Calculated properties

compound & case & method & remark & result \\
\hline
α-cristobalite SiO$_{2}$(101) surface with 4.9 single silanol groups per nm² & C atom (in C4H10Ga; bonded to 2 H, C and Ga; one of 2 alike) of the adsorbed product of the step O-H* + GaEt3 → O-GaEt2* + C2H6, surface concentration Γ = 0.61 nm⁻² & PBEsol ΔSCF on r²SCAN+rVV10 geometries & its lab check passed, but had no case like this; the product may have lower forms & C 1s binding energy (referenced to the vacuum level of the adsorbate-free surface, calibrated to one measured line) 289.22 eV \\
pristine Rh(111) & C atom (in C10H10Co2O4; bonded to O and Co, and to Rh of the surface) of reacted dicobalt hexacarbonyl tert-butylacetylene (split into C10H10Co2O4 (on Rh) and 2 × CO (on Rh)), surface concentration Γ = 1.01 nm⁻² & r²SCAN ΔSCF on r²SCAN+rVV10 geometries & its lab check passed, but had no case like this; other products may be lower & C 1s core-level binding energy relative to E$_{F}$ (calibrated against one experimental peak) 285.42 eV \\
pristine Ru(0001) & C atom (in CH3; bonded to 3 H, and to 3 Ru of the surface) of reacted SiMe3(NHSiMe3) (split into C5H16NSi2 (on Ru) and CH3 (on Ru)), surface concentration Γ = 0.99 nm⁻² & PBEsol ΔSCF on r²SCAN+rVV10 geometries & its lab check passed, but had no case like this; other products may be lower & C 1s core-level binding energy relative to E$_{F}$ (calibrated against one experimental peak) 284.65 eV \\
NH$_{2}$/NH-terminated β-Si$_{3}$N$_{4}$(0001) with 6.0 NH$_{2}$ nm⁻² and 6.0 NH nm⁻² & C atom (in C4H12NSi; bonded to 3 H and Si; one of 2 alike) of the adsorbed product of the step N-H* + SiMe2(NMe2)2 → N-SiMe2(NMe2)* + HNMe2, surface concentration Γ = 0.67 nm⁻² & r²SCAN ΔSCF on r²SCAN+rVV10 geometries & its lab check passed, but had no case like this; the product may have lower forms & C 1s binding energy (referenced to the vacuum level of the adsorbate-free surface, calibrated to one measured line) 288.30 eV \\
clean rutile TiO$_{2}$(110) & C atom (in C2H6N; bonded to 3 H and N; one of 2 alike) of the adsorbed product of the step SiMe3(NMe2) → SiMe3* + NMe2*, surface concentration Γ = 0.87 nm⁻² & HSE06 ΔSCF on r²SCAN+rVV10 geometries & its lab check passed, but had no case like this; the product may have lower forms & C 1s binding energy (referenced to the vacuum level of the adsorbate-free surface, calibrated to one measured line) 291.11 eV \\
bare RuAl(110) & C atom (bonded to H and 2 C, and to Ru of the surface) of intact adsorbed NiCp2, coverage 1.00 per nm² & RPBE ΔSCF on r²SCAN+rVV10 geometries & its lab check passed, but had no case like this; partly dissociated, with a bond stretched by over 18% & C 1s core-level binding energy relative to E$_{F}$ (calibrated against one experimental peak) 283.95 eV \\
pristine Mo(110) & C atom (in C5H5Co; bonded to H, 2 C and Co; one of 5 alike) of the adsorbed product of the step Co(C5H5)(CO)* → Co(C5H5)* + CO* (earlier: CoCp(CO)2 dissociates at its bond to CO), surface concentration Γ = 0.89 nm⁻² & PBEsol ΔSCF on r²SCAN+rVV10 geometries & its lab check passed, but had no case like this; the product may have lower forms & C 1s core-level binding energy relative to E$_{F}$ (calibrated against one experimental peak) 284.30 eV \\
adsorbate-free Si(100) with buckled Si-Si dimers in a p(2×2) arrangement & C atom (bonded to 3 H and N; C-N 1.48 Å; one of 5 alike) of intact adsorbed HfCp(NMe2)3, surface concentration Γ = 0.85 nm⁻² & r²SCAN ΔSCF on r²SCAN+rVV10 geometries & its lab check passed, but had no case like this; partly dissociated, with a bond stretched by over 18% & C 1s binding energy (referenced to the vacuum level of the adsorbate-free surface, calibrated to one measured line) 291.15 eV \\
amorphous Al$_{2}$O$_{3}$ with a surface OH density of 7.2 nm⁻² & C atom (in CHF2; bonded to H and 2 F, and to O of the surface) of reacted CF2 (turned into CH2F2O (with H2O from the slab, with no bond to the surface)), surface concentration Γ = 0.90 nm⁻² & HSE06 ΔSCF on r²SCAN+rVV10 geometries & its lab check passed, but had no case like this; one small patch, and a learned potential made the glass; the surface is metastable, as it has a lower form; other products may be lower & C 1s binding energy (referenced to the vacuum level of the adsorbate-free surface, calibrated to one measured line) 297.65 eV \\
clean TiN(100) surface & C atom (bonded to 3 H and S) of intact adsorbed MeSO3H, surface concentration Γ = 0.86 nm⁻² & r²SCAN ΔSCF on r²SCAN+rVV10 geometries & its lab check passed, but had no case like this; at best metastable, as a reacted form is lower & C 1s core-level binding energy relative to E$_{F}$ (calibrated against one experimental peak) 287.50 eV \\
clean NiAl(110) surface & C atom (bonded to 3 H and N) of intact adsorbed MeNH2, surface concentration Γ = 1.08 nm⁻² & r²SCAN ΔSCF on r²SCAN+rVV10 geometries & its lab check passed, but had no case like this & C 1s core-level binding energy relative to E$_{F}$ (calibrated against one experimental peak) 286.28 eV \\
gaseous trimethyl(pyrrolidino)silane (SiMe3(NC4H8)) & C atom (bonded to 2 H, N and C; one of 2 alike), isolated, in vacuum & r²SCAN ΔSCF on r²SCAN+rVV10 geometries & - & carbon 1s ionisation energy referred to the vacuum level and calibrated against one measured line 291.01 eV; shift in C 1s core ionisation energy relative to carbon attached to 4 H in CH$_{4}$ gas 0.17 eV; initial-state contribution to the C 1s core-level shift relative to C bonded to 4 H in gas-phase CH$_{4}$ 1.12 eV; final-state term of ΔBE(C 1s) vs. gas-phase CH$_{4}$ (reference C bonded to 4 H) -0.95 eV \\
hydroxylated monoclinic HfO2(-111), with 2.3 terminal OH and 2.3 bridging OH per nm² & C atom (bonded to 2 H, O and C; one of 4 alike) of intact adsorbed Si(OEt)4, coverage 0.76 per nm² & HSE06 ΔSCF on r²SCAN+rVV10 geometries & its lab check passed, but had no case like this & C 1s binding energy (referenced to the vacuum level of the adsorbate-free surface, calibrated to one measured line) 291.38 eV \\
bare W(110) & C atom (in C4H4; bonded to H and C, and to 2 W of the surface) of reacted thiophene (split into C4H4 (on W) and S (on W)), coverage 0.88 per nm² & r²SCAN ΔSCF on r²SCAN+rVV10 geometries & its lab check passed, but had no case like this; other products may be lower & C 1s core-level binding energy relative to E$_{F}$ (calibrated against one experimental peak) 282.84 eV \\
O-covered Ir(111) (0.25 ML, fcc sites, 2×2) & C atom (in C2H5Ga; bonded to 3 H and C) of reacted GaEt3 (split into C2H5Ga (on Ir and O), C2H5 (on O) and C2H5 (on Ir)), surface concentration Γ = 0.98 nm⁻² & RPBE ΔSCF on r²SCAN+rVV10 geometries & its lab check passed, but had no case like this; other products may be lower & C 1s core-level binding energy relative to E$_{F}$ (calibrated against one experimental peak) 284.14 eV \\
hydroxylated wurtzite ZnO(0001) surface with 5.6 OH per nm² in bridge sites & C atom (in C2H6Al; bonded to 3 H and Al; C-Al 2.00 Å) of reacted AlMe2Cl (split into C2H6Al (on O) and Cl (on Zn)), surface concentration Γ = 0.92 nm⁻² & r²SCAN ΔSCF on r²SCAN+rVV10 geometries & its lab check passed, but had no case like this; the slab has an unscreened polarization field; the slab's own field lowers the top's lines by roughly 0.2 eV against the substrate's; other products may be lower & C 1s binding energy (referenced to the vacuum level of the adsorbate-free surface, calibrated to one measured line) 286.61 eV \\